First-principles data

revPBE predicts that a sheet of S1 Se5 Sn3 (+2% biaxial strain in its plane) (remark: doubtful) has an ionization energy of 6.32 eV.
DFT-PBE predicts that Au4 Zn1 (space group R$\bar{3}$m) has a V/N of 17.4 Å³ per atom.
HSE06@PBE predicts that SiO2 (space group I-4) (+1.5% biaxial strain in the (110) plane, other dimensions held) has a calculated electronic band gap of 7.32 eV. In experiments on unstrained SiO2 (quartz, P3121), the band gap is 9.0 eV (approximate).
MACE-MPA-0 (machine-learned potential) gives FeRuCo3Ni3 (space group P-4m2) a V/N of 11.5 Å³ per atom.
PET-OMat-S (machine-learned potential) predicts that ordered Hf$_{0.5}$Zr$_{0.5}$N (space group P4/mmm) (on the lattice of HfTiN2) has a bulk modulus K of 384 GPa.
DFT-PBE predicts that Sr2RhO2S2 (space group Imm2) (+1.5% uniaxial strain along [001]) has a magnetic moment per atom of 0.12 μB per atom.
DFT-PBE gives hexagonal close-packed palladium an electronic DOS in a window of about ±0.2 eV centered on the Fermi energy of 2.412 states/eV per atom, an average electron speed at the Fermi level of 2.386 10⁵ m/s, a VRH shear modulus G of 35.55 GPa, a Hill Young's modulus E$_H$ of 99.57 GPa, a second-order elastic constant C$_{11}$ of 226.4 GPa and a second-order elastic constant C$_{12}$ of 159.9 GPa. In experiments on Pd (Fm-3m), the shear modulus is 48 GPa (polycrystal, 298 K) and the Young's modulus is 121 GPa (isotropic mean value).
SevenNet-0 (machine-learned potential) gives ordered Ge$_{0.1875}$Si$_{0.8125}$ (space group Cm) (-1% uniaxial strain along [100]) a strain energy of 0.786 meV/atom and a uniaxial stress (+ tensile, − compressive) of -1.195 GPa.
DFT (LDA) predicts that Bi1 Na1 S1 Te1 (space group Pmm2) (remark: doubtful: it includes the strain energy of another functional's geometry) has a formation energy from the elements of -0.55 eV/atom.
rigid-ion Morse (force field) gives ordered Mg$_{0.5}$Zn$_{0.5}$O (space group R$\bar{3}$m) (+1.5% biaxial strain in the (0001) plane, other dimensions held) (remark: without LO-TO splitting) a highest phonon wavenumber at q = 0 (without LO–TO splitting) of 681 cm⁻¹.
DFT-PBEsol predicts that Al1 N6 Sc2 Y3 (space group P3m1) (remark: doubtful: the gap is so narrow that the bands may be crossed or inverted) has a calculated direct band gap of 0.926 eV.
PET-OMAD-S (machine-learned potential) gives AlSe (space group I4/mcm) a V/N of 22.1 Å³ per atom.
DFT (LDA) predicts that Mo1 N2 V1 (space group P4/mmm) (at 2.5 GPa) has a V/N of 9.1 Å³ per atom.
DFT-r2SCAN gives tantalum pentoxide (space group Cmmm) a total energy with respect to the Cm structure of -43.84 meV/atom.
PW91 predicts that wurtzite gallium nitride has a calculated direct band gap of 1.800 eV. When it is measured, the band gap is 3.4 eV (hexagonal).
revPBE gives Au1 Fe1 Se2 (space group R3m) a calculated electronic band gap of 0.00 eV.